Computed values

| Formula | Case | Method | Remark | Fermi contact hyperfine coupling a_iso of ¹⁷O [MHz] | ¹⁷O dipolar hyperfine coupling T (A∥ = a_iso + 2T) [MHz] | Nuclear quadrupole coupling constant of ¹⁷O [MHz] | Quadrupole asymmetry parameter | ∫(ρ↑ − ρ↓) dV over the atom's Voronoi cell [electrons] | Atomic p spin population ρ_p (PAW sphere) [electrons] |
|---|---|---|---|---|---|---|---|---|---|
| monoclinic hafnium oxide | C-Si pair (C_O–Si_Hf), charge +1, spin 1/2, on the O site with 4 Hf at a mean 2.20 Å, about C1 symmetry, nucleus: O with 3 Hf at 2.01 to 2.13 Å, 3.13 Å from the atom with the most spin | HSE06 hybrid DFT | this charge is never the stable one | -3.54 | -1.91 | 0.66 | 0.89 | 0.013 | 0.008 |